Calculated properties

compound; case; theory; remark; BE(C 1s) relative to E_vac of the surface prior to adsorption (single-line experimental calibration) [eV]
α-cristobalite SiO2 (101) with silanol number α_OH = 4.9 nm⁻² (single silanols); "C atom (in C12H29HfO4; bonded to H, O and 2 C; C-O 1.43 Å, C-C 1.52 Å; one of 3 alike) of reacted Hf(OiPr)4 (turned into C12H29HfO4 (with H from the slab, on O)), 0.61 nm⁻² coverage"; r2SCAN ΔSCF on r2SCAN+rVV10 geometries; "its lab check passed, but had no case like this; other products may be lower"; 291.40